Simulation summary

Compound; Case; Method; Remark; Shortest bond from adsorbate Hf to surface N [Å]
clean c-TaN(100) substrate, distorted, after HfI4 adsorption; coverage 0.65 × 10¹⁴ cm⁻², molecular state; rev-vdW-DF2; "distant slab atoms move, so it may depend on the cell's size; the thin slab distorts; the surface is metastable, as it has a lower form"; 2.02